First-principles data

According to PBE, a neutral Hg vacancy (next to 1 Se and 3 Te) in CdHg2SeTe2 in P3m1 (24-atom cell, from the pure elements) (remark: doubtful: it includes the strain energy of another functional's geometry) has an E_f of 0.93 eV.
According to PBE, a neutral Ga vacancy in CuPt-ordered InGaSb2 in R3m (28-atom cell, from the pure elements) has an E_f of 2.30 eV.
At the PET-OMAD-S (machine-learned potential) level, a neutral molybdenum monovacancy (site 2 of 2) in molybdenum mononitride (MoN) in P6₃/mmc, hexagonal (32-atom host supercell, N-rich regime) shows an E_f of -0.97 eV.
According to PET-OMat-S (machine-learned potential), a neutral Au-on-Cu antisite (11-fold site) in Au3Cu3Sn2 in Amm2 (32-atom cell, from the pure elements) (remark: doubtful: it relaxed to a cell whose proportions differ from the given one's by over 8%) has an E_f of -0.13 eV.
According to MACE-MPA-0 (machine-learned potential), a neutral platinum monovacancy in L10 iron platinum (32-atom host supercell, Pt-rich regime) has an E_f of 2.19 eV.
According to PET-OMat-S (machine-learned potential), a neutral tellurium monovacancy (next to 2 Mg and 2 Zn) in ordered Mg₀.₂₅Cd₀.₂₅Zn₀.₅Te in P-4m2, tetragonal (pure-element reservoirs, 32-atom supercell) has an E_f of 3.06 eV.
At the r2SCAN level, a neutral tantalum monovacancy in Ta₄N₅ (tantalum nitride) in I4/m, tetragonal (36-atom host supercell, Ta-rich regime) shows an E_f of 2.08 eV.
At the SevenNet-l3i5 (machine-learned potential) level, a neutral nitrogen monovacancy (site 1 of 4) in ordered Si₀.₅Ge₁.₅N₂O in P1, triclinic (pure-element reservoirs, 30-atom supercell) shows an E_f of 2.34 eV.